First-principles data

* YScPd in #62, substitutional cobalt impurity at the palladium site, sublattice concentration 1/8: PBEsol DOS within ~0.4 eV of E_F 1.071 states/eV per atom
* TiMo2Se6 in #156, substitutional antimony impurity at the selenium site (site 6 of 6), sublattice concentration 1/24: r2SCAN+rVV10 DOS within ~0.4 eV of E_F 0.325 states/eV per atom
* K2NiF4-type distrontium ruthenate, substitutional chlorine impurity at the oxygen site (next to 1 Ru), sublattice concentration 1/20: HSE06 DOS within ~0.4 eV of E_F 0.282 states/eV per atom
* Ta2VN3 in #155: LDA DOS within ~0.4 eV of E_F 0.133 states/eV per atom, isotropic shear modulus μ (Hill approximation) 261.7 GPa, Young's modulus (Voigt–Reuss–Hill average) 639.2 GPa, maximum phonon frequency at Γ (simulation cell) 659.9 1/cm, polycrystalline Poisson's ratio ν (Hill average) 0.221, polycrystalline longitudinal sound velocity 7.528 km s⁻¹
* Ti6RuCo3Cu2 in P4mm, Ag substituting for Ru, 1 in 4: vdW-DF2 DOS within ~0.4 eV of E_F 1.226 states/eV per atom, spin polarization near E_F 1.92 %, maximum spin magnetic moment on a single atom 0.735 μ_B
* Co4Ag5Cu3 in #156, substitutional iron impurity at the copper site (site 3 of 3), 11.1% Fe-doped: PBEsol DOS within ~0.4 eV of E_F 0.697 states/eV per atom, spin polarization near E_F -54.31 %, total spin magnetic moment of the cell 23.37 μ_B, maximum spin magnetic moment on a single atom 2.809 μ_B
* CsIn3 in F222, Ga substituting for In (6-fold site), 1 in 18: PBEsol DOS within ~0.4 eV of E_F 0.226 states/eV per atom
* Ti2GaC MAX phase in P63/mmc, W substituting for Ti, 1 in 16: r²SCAN DOS within ~0.4 eV of E_F 0.351 states/eV per atom
* WMoCrC3 in #174, substitutional titanium impurity at the chromium site, sublattice concentration 1/6: r²SCAN DOS within ~0.4 eV of E_F 0.322 states/eV per atom
* rock salt ytterbium phosphide, neutral interstitial phosphorus, 32-atom supercell: r²SCAN (remark: doubtful) DOS within ~0.4 eV of E_F 5.266 states/eV per atom
* Hf3Pt2PdZnIn2 in Cm, neutral Pd-on-Hf antisite (6-fold site), 27-atom cell: r²SCAN (remark: doubtful: a label or description may not fit the structure that was computed) DOS within ~0.4 eV of E_F 0.463 states/eV per atom
* Pd2AuAg2In2 in C2/m, neutral B interstitial, 28-atom cell: HSE06 DOS within ~0.4 eV of E_F 0.241 states/eV per atom
* Co3CuAl4 in #123, neutral aluminum-site vacancy (13-fold site), 32-atom supercell: HSEsol DOS within ~0.4 eV of E_F 0.191 states/eV per atom
* La2Au4GaGe3 in #21, substitutional silicon impurity at the germanium site (4-fold site), sublattice concentration 1/9: r²SCAN DOS within ~0.4 eV of E_F 0.343 states/eV per atom
* TiNbSe in #129, substitutional bromine impurity at the selenium site, sublattice concentration 1/8: HSE06+D3(BJ) DOS within ~0.4 eV of E_F 0.426 states/eV per atom
* tantalum monoboride in #225: r²SCAN DOS within ~0.4 eV of E_F 0.187 states/eV per atom
* Mo7Ag in P4/mmm, neutral B interstitial, 32-atom cell: r²SCAN DOS within ~0.4 eV of E_F 0.748 states/eV per atom
* TiNbW2N4 in #38, substitutional fluorine impurity at the nitrogen site (next to 2 Nb, 1 Ti and 3 W), sublattice concentration 1/12: PBEsol (remark: doubtful: the cell isn't fully relaxed) DOS within ~0.4 eV of E_F 0.283 states/eV per atom
* Rh3CuAl4 in #47, neutral aluminum-site vacancy (next to 8 Rh), 32-atom supercell: PBEsol DOS within ~0.4 eV of E_F 0.384 states/eV per atom
* MgRh2In in P4/mmm, neutral In vacancy, 32-atom cell: PBEsol DOS within ~0.4 eV of E_F 0.566 states/eV per atom
* MgTiTa in P4/nmm: PBEsol DOS within ~0.4 eV of E_F 0.997 states/eV per atom, isotropic shear modulus μ (Hill approximation) 43.96 GPa, Young's modulus (Voigt–Reuss–Hill average) 111.9 GPa, second-order elastic constant C11 145.9 GPa, second-order elastic constant C12 65.66 GPa, second-order elastic constant C13 65.38 GPa
* B11 TiAu: HISS DOS within ~0.4 eV of E_F 0.350 states/eV per atom
* MgPtPdAu in #47, neutral gold-site vacancy, 32-atom supercell: HSE06 DOS within ~0.4 eV of E_F 0.364 states/eV per atom
* W3Rh5 in #38, neutral rhodium-site vacancy (site 3 of 3), 32-atom supercell: PBEsol DOS within ~0.4 eV of E_F 0.792 states/eV per atom
* Zr3TiSeTe7 in #156, neutral tellurium-site vacancy (site 4 of 7), 36-atom supercell: HSE12 DOS within ~0.4 eV of E_F 0.324 states/eV per atom
* TiMn3Ir2Al2 in P-4m2, V substituting for Ti, 1 in 4: r²SCAN (remark: doubtful) DOS within ~0.4 eV of E_F 0.683 states/eV per atom, spin polarization near E_F -45.16 %, total spin magnetic moment of the cell 36.88 μ_B, maximum spin magnetic moment on a single atom 3.453 μ_B
* RuCo2AlC in P4/mmm, Ge substituting for C, 16.7% Ge: PBEsol DOS within ~0.4 eV of E_F 0.813 states/eV per atom, spin polarization near E_F -7.92 %, total spin magnetic moment of the cell 2.363 μ_B, maximum spin magnetic moment on a single atom 0.625 μ_B
* TaRu5Al4 in #123, substitutional iridium impurity at the ruthenium site (next to 4 Al, 6 Ru and 4 Ta), sublattice concentration 1/20: PBEsol DOS within ~0.4 eV of E_F 0.548 states/eV per atom
* FeRhSe2 in #115, substitutional tellurium impurity at the selenium site, 12.5% Te-doped: rVV10 (remark: doubtful) DOS within ~0.4 eV of E_F 0.703 states/eV per atom, maximum spin magnetic moment on a single atom 2.161 μ_B
* BaTa4O6 in P4/mmm, Zr substituting for Ba, 1 in 4: PBEsol (remark: doubtful: a missing or small moment may come from starting with too little spin, or none) DOS within ~0.4 eV of E_F 0.283 states/eV per atom
* Pt7Cu4 in #2: r²SCAN DOS within ~0.4 eV of E_F 0.831 states/eV per atom
* Hf2Ge in I4/mcm, Au substituting for Ge, 1 in 8: SCAN+rVV10 DOS within ~0.4 eV of E_F 0.581 states/eV per atom